DFT results

formula & space group & system & theory & remark & result \\
\hline
wurtzite AlN co-doped with Ca (4.17% of cation sites) and V (2.08% of cation sites) & - & zero external stress, random alloy modelled by one Al$_{45}$Ca$_2$VN$_{48}$ SQS & DFT-PBEsol & - & static dielectric tensor component ε$_{11}$ = ε$_{22}$ at constant strain (3 ∥ c) 8.94; ε$_∥$(0) for E ∥ c at fixed strain 10.76 \\
Mo$_2$SbS$_2$ & P2$_1$/m, monoclinic & structure optimized with r2SCAN, axes chosen so that c > a > b & HSE06 + Boltzmann transport with a constant mean free path & not checked against measurements & three-axis average of the transverse orbital MR at a field-mean free path product of 100 T nm 0.66 %; three-axis average of the transverse orbital MR at a field-mean free path product of 1000 T nm 30 %; longitudinal orbital MR ratio [ρ(B) − ρ(0)]/ρ(0) at Bℓ = 100 T nm, three-axis mean 0.39 %; longitudinal orbital MR ratio [ρ(B) − ρ(0)]/ρ(0) at Bℓ = 1000 T nm, three-axis mean 14 % \\
Ca$_3$Ag$_8$ & Im$\bar{3}$m, cubic & crystal structure from r2SCAN & HSE06 + Boltzmann transport with a constant mean free path & not checked against measurements & three-axis average of the transverse orbital MR at a field-mean free path product of 100 T nm 7.0 %; three-axis average of the transverse orbital MR at a field-mean free path product of 1000 T nm 160 %; longitudinal orbital MR ratio [ρ(B) − ρ(0)]/ρ(0) at Bℓ = 100 T nm, three-axis mean 4.5 %; longitudinal orbital MR ratio [ρ(B) − ρ(0)]/ρ(0) at Bℓ = 1000 T nm, three-axis mean 49 % \\
amorphous SiO$_2$ surface bearing 4.1 OH groups per nm² & - & reaction O-H* + MoCl5 → O-MoCl4* + HCl at a full inhibitor layer of pivalic acid (bound by tBuCOOH + OH* → C5H9O2* + H2O; 2.8 per nm²), less one molecule per cell,, 1.45 nm² supercell, gas pressure 10 Pa & transition-state theory on rev-vdW-DF2//r²SCAN+rVV10 & not checked against measurements; one patch of a glass that a learned potential made; the slab has a lower form; with estimated vibrations & log10 of the net rate per site in s⁻¹ at 250 °C, ignoring competing reactions -2.0; log10 of the net rate per site in s⁻¹ at 400 °C, ignoring competing reactions -1.7; log10 of the net rate per site in s⁻¹ at 550 °C, ignoring competing reactions -1.4 \\